According to HSE06, cubic ZrGa6 in Fm-3m has a calculated band-gap energy of 0.00 eV.
According to rev-vdW-DF2, trigonal HfNbS3Te in P3m1 has a formation energy from the elements of -1.16 eV per atom.
At the PBEsol level, orthorhombic Mn3B4 in Immm ((100)-plane biaxial strain: -2.4%, cell clamped out of plane) shows a calculated band-gap energy of 0.00 eV. Experiment gives unstrained Mn3B4 (Immm) a band gap of 0 eV (metallic, no gap).
According to HSE06, trigonal SnGePb4 in P-3m1 (at 3 gigapascals) has an electronic density of states near the Fermi level (within about 0.4 eV) of 0.180 states/eV per atom.